Calculated properties

## triclinic AlGaIn3Sb5 [P1], Cm order with 42% unlike pairs
PBE results
relative energy vs. the Cm ordering with 37% heteroatomic pairs: -1.338 meV per atom